First-principles data

r²SCAN+rVV10 gives BaSnS2 in P21/c a density-of-states mass of the electrons of 2.39 mₑ, an electron mass in the lightest direction of 0.23 mₑ, an electron mass in the heaviest direction of 1.63 mₑ, an electrons' distance to the next band at their edge of 0.24 eV, a density-of-states mass of the holes of 1.66 mₑ and a hole mass in the lightest direction of 0.62 mₑ.

r²SCAN predicts that Ag2ScO2 in P-3m1 has a volume of 15 Å³ per atom.